Q: What does r2SCAN+rVV10 give for S-covered Ru(10-10) at a coverage of 6.5 S atoms/nm², starting from the clean surface (0.92 nm² supercell) (remark: r2SCAN+rVV10's magnetism here may be an artefact)?
A: The mean net atomic charge (Bader) of added S with 3 Ru neighbours is -0.45 e and the r(S-Ru), average bond length for added S atoms bonded to 3 Ru is 2.313 Å.

Task: estimate the LDA on PBEsol geometries result for atomic site-swapping disorder in AlCo (space group Pm-3m, cubic) (long-range order parameter S = 0.75 (S = 1 fully ordered, S = 0 fully random), ferromagnetic starting moments) (remark: from only two cells).
Answer: average magnitude of the atomic magnetic moments 0.18 μ_B and largest absolute magnetic moment on any atom 1.62 μ_B

Task: estimate the binary-encounter-Bethe (BEB) theory on G0W0 levels//ωB97X-D3(BJ) result for gaseous In(O2CH)2 (name: bis(formato)indium) (remark: not checked against measurements).
Answer: rate coefficient for ionization by electron impact (Maxwell–Boltzmann distribution, k_BT_e = 2 eV) 2.6e-16 m³/s, rate coefficient for ionization by electron impact (Maxwell–Boltzmann distribution, k_BT_e = 3 eV) 2.1e-15 m³/s, rate coefficient for ionization by electron impact (Maxwell–Boltzmann distribution, k_BT_e = 5 eV) 1.5e-14 m³/s and rate coefficient for ionization by electron impact (Maxwell–Boltzmann distribution, k_BT_e = 10 eV) 8.2e-14 m³/s

Task: estimate the HSE06 result for P on Si's site next to Si on Hf's site in HfSiO4 (space group I41/amd) (in its lowest form at each charge) (remark: its two charges lie on unlike sites or axes; not checked against measurements).
Answer: E(0/-1) - E_VBM 5.11 eV, rate of change with pressure of E_T − E_V for the (0/-1) level 55 meV/GPa and pressure coefficient of the depth of the (0/-1) charge transition level below the conduction band edge -30 meV/GPa

Q: What does PBEsol on HSE06 geometries give for Tc on Sn's site in rutile SnO2 (space group P42/mnm) (charge 0, spin 3/2, about D2h symmetry, nucleus: Sn with 6 O at 2.06 to 2.07 Å, 3.19 Å from the atom with the most spin, mean of 2 alike) (remark: the isotropic part lacks core polarization)?
A: The isotropic ¹¹⁹Sn hyperfine coupling constant A_iso is -259 MHz and the A_dip(¹¹⁹Sn) (A∥ = A_iso + 2A_dip) is -4.35 MHz.

Task: estimate the dielectric-dependent r2SCAN hybrid on r2SCAN geometries result for interstitial F at the core of the 30° Shockley partial dislocation with In core atoms in InP (space group F-43m, cubic) (Burgers vector 1/6⟨112⟩, line along ⟨110⟩, glide plane (111), core structure: glide set, with its core atoms paired along the line, one defect per 16.7 Å of line) (remark: the same calculation in r2SCAN missed its lab check in Si; includes the potential of a charged line, which depends on the cell).
Answer: E_b to the dislocation, attraction positive, E_F − E_VBM = 65% of E_g, q = +1 at the core and -1 in the bulk 1.36 eV

Q: What does r2SCAN+rVV10 on rescaled rev-vdW-DF2 geometries give for one H atom filling a single Ti vacancy 0.8 Å beneath the Si/Ti-terminated (210) facet of TiSi (axes b < c < a, H sits at the side of the vacancy, whose formation is included) (remark: the same calculation in rev-vdW-DF2 missed its lab check on pure metals)?
A: The E_subst(H_Ti) relative to ½ H2(g) and Ti(s) is 2.84 eV and the segregation energy relative to the equivalent site 5.1 Å below the surface (negative if this site is favored) is -0.61 eV.

Q: What does HSE06 give for Co on Y's site in cubic Y2O3 (space group Ia-3) (on the Y site with 6 O neighbours at a mean 2.28 Å, net spin 4 μB at charge 0 and 3 μB at charge -1) (remark: the carrier changes its orbital on the way; a real capture probably passes through an excited state; the host also self-traps holes; such barriers missed their lab check, and real ones can be far lower)?
A: The E_b (Marcus), hole capture, q = -1 is 0.17 eV.

Q: What does HSE06 give for Al_{Zr}-Ta_{Hf} in HfO4Zr (space group Pc, monoclinic) (ordered alloy, lowest-energy configuration for each charge state) (remark: the supercell may bias an open shell's anisotropy; its two charges lie on unlike sites or axes; a charge isn't stable at this strain; not checked against measurements)?
A: The ε(0/-1) − E_VBM at +2% biaxial (001) strain is 5.039 eV.

Task: estimate the ωB97M-V//ωB97X-D3(BJ) result for the gas-phase dissociative ionization e⁻ + NbCl4(OSiMe3) → NbCl4 + OSiMe3⁺ (rearranged) + 2 e⁻ (remark: not checked against measurements).
Answer: minimum energy thermochemically required for the reaction at 0 K 9.91 eV

Task: estimate the r2SCAN result for yttrium and phosphorus co-doped tetragonal-phase Hf0.5Zr0.5O2 (P42/nmc), at 3.12% and 3.12% of cation sites, respectively (0 GPa, Hf15Zr15YPO64 quasirandom supercell, single configuration) (remark: the same calculation in r2SCAN+rVV10 missed its lab check).
Answer: energy referenced to the polar Pca21 structure -21.2 meV per formula unit

Task: estimate the transition-state theory with Eckart tunneling on ωB97M-V//ωB97X-D3(BJ) result for the gas-phase ligand exchange Pt(MeCp)(CH3)3 + SiH(CH3)3 → PtH(MeCp)(CH3)2 + Si(CH3)4 (remark: not checked against measurements; part of the path wasn't followed, so the barrier may be higher; a far lower saddle may exist; another path may be far faster).
Answer: log10 of the high-pressure-limit rate constant (cm³ molecule⁻¹ s⁻¹) at 100 °C -41.9, log10 of the high-pressure-limit rate constant (cm³ molecule⁻¹ s⁻¹) at 200 °C -36.5, log10 of the high-pressure-limit rate constant (cm³ molecule⁻¹ s⁻¹) at 300 °C -32.9 and log10 of the high-pressure-limit rate constant (cm³ molecule⁻¹ s⁻¹) at 400 °C -30.4